Computed values

PbNb2F11 (space group Ibam) by r2SCAN meta-GGA -> energy of formation -3.2 eV per atom
Cm2SBr4 (space group C2/c) by r²SCAN+rVV10 shifted to the HSE06 gap -> refractive index at 589 nm (along b) 2.24, refractive index at 589 nm (nearly perpendicular to the bc plane) 2.28, refractive index at 589 nm (at 7° from c) 2.30
Ti3ON3 (space group I-43m) by r2SCAN meta-GGA -> electrons per atom (filled shells, Ti 3d) 2.2, band centre from the Fermi level (filled shells, Ti 3d) -4.70 eV, electrons per atom (filled shells, O 2p) 4.8, band centre from the Fermi level (filled shells, O 2p) -5.40 eV, electrons per atom (filled shells, N 2p) 4.1, band centre from the Fermi level (filled shells, N 2p) -4.58 eV
Ca7Rh2Au2 (space group Imm2) by r2SCAN meta-GGA -> mean Bader basin volume (Ca) 16.1 Å³, mean Bader basin volume (Rh) 45.7 Å³, mean Bader basin volume (Au) 44.0 Å³
LaCo2Ge (space group P63/mmc) by r2SCAN meta-GGA -> mean Bader charge (La) 1.34 e, mean Bader charge (Co) -0.33 e, mean Bader charge (Ge) -0.68 e
Cd2ZnPuO6 (space group R3) by r2SCAN meta-GGA -> bulk modulus 138 GPa
Ti2MoNi (space group Fm-3m) by r2SCAN meta-GGA -> volume 14 Å³ per atom
Bi4As2S3 (space group P-3m1) by r²SCAN+rVV10 -> band centre from the valence band top (filled shells, As 4p) -2.14 eV, electrons per atom (filled shells, S 3p) 4.6, band centre from the valence band top (filled shells, S 3p) -2.58 eV
Cs2Ga2As2O7 (space group Imm2) by r2SCAN meta-GGA -> mean electron mass 1.10 electron masses
La6PtAg5 (space group Cmmm) by r2SCAN meta-GGA -> bulk modulus 60 GPa
SrLuCuSe2S (space group Cmcm) by r2SCAN meta-GGA -> electrons per atom (filled shells, Lu 5d) 2.0, electrons per atom (filled shells, Lu 4f) 14, band centre from the valence band top (filled shells, Lu 4f) -4.81 eV, electrons per atom (filled shells, Cu 3d) 9.7, band centre from the valence band top (filled shells, Cu 3d) -1.97 eV, electrons per atom (filled shells, Se 4p) 5.0
black sodalite (Na4Al3Si3O12) by r2SCAN meta-GGA -> mean Bader charge (Na) 0.86 e, mean Bader charge (Al) 2.58 e, mean Bader charge (Si) 3.33 e, mean Bader charge (O) -1.72 e